* In$_2$B$_2$N$_3$As in Cm, #8, at 10 GPa: PBE lattice constant a 11.97 Å, lattice constant b 3.248 Å, lattice constant c 5.472 Å, density 6.338 g/cm³, mean distance to the nearest neighbour 1.733 Å, shortest distance from As to its first shell of neighbours 2.082 Å
* ScGaAl$_2$N$_4$ in Pm, #6: HSE06 theoretical band gap 4.36 eV